First-principles data

Crystal  Symmetry  Theory  Remark  Enthalpy of formation [eV per atom]
Pb3TeO6  P21/m  r2SCAN+rVV10  doubtful: it includes the strain energy of another functional's geometry  -1.2
CdMg2O4Zn  #166  MACE-MPA-0 (machine-learned potential)  -  -2.0
IrPdSi2  #31  r2SCAN  doubtful: it includes the strain energy of another functional's geometry  -0.7
S3TeW2  #156  MACE-MPA-0 (machine-learned potential)  doubtful: it includes the strain energy of another functional's geometry  -0.6